Q: What does PBEsol give for a Mg_Ca center in tetragonal SrCaSi4 [I-4m2, #119] (site fraction 1/5)?
A: The density of states within about 0.4 eV of the Fermi level is 0.295 states/eV per atom.

Task: estimate the HSE06+D3(BJ) result for rhombohedral Mo4Se7S [R3m, #160].
Answer: theoretical widest gap near the Fermi level 1.151 eV and theoretical gap between filled and empty levels 1.151 eV

Task: estimate the PBEsol result for tetragonal La5Cu4Zn [P4/mmm, #123].
Answer: volume 23.5 Å³/atom

Task: estimate the OFR2 result for Cs4RbCuSb2 [R-3m] (remark: doubtful: it includes the strain energy of another functional's geometry).
Answer: formation energy -0.40 eV/atom